First-principles data

* cubic Zn3Te (Pm-3m, #221): r2SCAN+rVV10, for the best-conducting or the mean polarisation lowest plasmon energy (best-conducting or mean polarization) 15.06 eV
* hexagonal CaHgGa (P-6m2, #187): r2SCAN, for the best-conducting or the mean polarisation lowest plasmon energy (best-conducting or mean polarization) 7.06 eV
* 6R-TaS2 (R3m): r2SCAN, for the best-conducting or the mean polarisation (remark: above a zero of ε1 at 1.39 eV that is too damped to count) lowest plasmon energy (best-conducting or mean polarization) 22.14 eV
* orthorhombic Mg3Au2Sn3 (Imm2, #44): r2SCAN, for the best-conducting or the mean polarisation lowest plasmon energy (best-conducting or mean polarization) 12.07 eV
* tetragonal BaSb8 (P4/mmm, #123): r2SCAN+rVV10, for the best-conducting or the mean polarisation lowest plasmon energy (best-conducting or mean polarization) 5.46 eV
* trigonal Ba4Mg21Te5 (P321, #150), wavelength: 633, thickness: 10: r2SCAN+rVV10, for the best-conducting or the mean polarisation lowest plasmon energy (best-conducting or mean polarization) 10.55 eV
* rhombohedral Nb2CSb2 (R-3m, #166): r2SCAN, for the best-conducting or the mean polarisation lowest plasmon energy (best-conducting or mean polarization) 18.07 eV
* orthorhombic Pt3Ga2Al3Si (Imm2, #44): r2SCAN, for the best-conducting or the mean polarisation lowest plasmon energy (best-conducting or mean polarization) 2.81 eV
* HgTaS2 (Pbcm), wavelength: 1016, thickness: 10: r2SCAN, for the best-conducting or the mean polarisation lowest plasmon energy (best-conducting or mean polarization) 2.07 eV
* tetragonal Ca2Pd4P3 (I-4m2, #119): r2SCAN, for the best-conducting or the mean polarisation (remark: above a zero of ε1 at 2.11 eV that is too damped to count) lowest plasmon energy (best-conducting or mean polarization) 15.01 eV
* tetragonal AcNi2As2 (I4/mmm, #139): r2SCAN, for the best-conducting or the mean polarisation (remark: above a zero of ε1 at 1.81 eV that is too damped to count) lowest plasmon energy (best-conducting or mean polarization) 14.89 eV
* cubic YCu (Pm-3m, #221): r2SCAN, for the best-conducting or the mean polarisation (remark: above a zero of ε1 at 2.17 eV that is too damped to count) lowest plasmon energy (best-conducting or mean polarization) 10.34 eV
* LiMg3Au4Ge4 (P-43m): r2SCAN, for the best-conducting or the mean polarisation lowest plasmon energy (best-conducting or mean polarization) 2.59 eV
* tetragonal Pt2Ge (I4/mmm, #139), wavelength: 800, thickness: 10: PBEsol, for the best-conducting or the mean polarisation (remark: above a zero of ε1 at 3.22 eV that is too damped to count) lowest plasmon energy (best-conducting or mean polarization) 19.58 eV
* cubic Sc2NiPd (Fm-3m, #225): r2SCAN, for the best-conducting or the mean polarisation lowest plasmon energy (best-conducting or mean polarization) 11.55 eV
* tetragonal BaPdBi2 (P4/nmm, #129): r2SCAN+rVV10, for the best-conducting or the mean polarisation lowest plasmon energy (best-conducting or mean polarization) 10.74 eV